formula	space group	system	functional	remark	lattice thermal conductivity κL (300 K, 1e17 defects/cm³) [W/m-K]	κL at room temperature with 1 × 10¹⁸ defects/cm³ [W/m-K]	κL at room temperature with 1 × 10¹⁹ defects/cm³ [W/m-K]	lattice heat conductivity for 1 × 10²⁰ defects per cubic centimetre at room temperature [W/m-K]	300 K lattice thermal conductivity at a defect density of 1E21 cm-3 [W/m-K]
wurtzite ZnO	P6_3mc	Ba at the Zn position, neutral, averaged over directions	r2SCAN + T-matrix and Boltzmann transport	this method missed its lab check; may not be converged in the phonon mesh	47.9	46.7	40.4	25.5	9.47